First-principles data

zinc-blende GeSi, Ce on Ge's site
functional: DFT-HSE06
nearest-neighbour distance d<sub>NN</sub> of Ce (neighbour: Si), charge +1: 2.75 Å
off-center displacement of Ce (charge state +1): 1.23 Å
nearest-neighbour distance d<sub>NN</sub> of Ce (neighbour: Si), charge -1: 2.77 Å
off-center displacement of Ce (charge state -1): 1.15 Å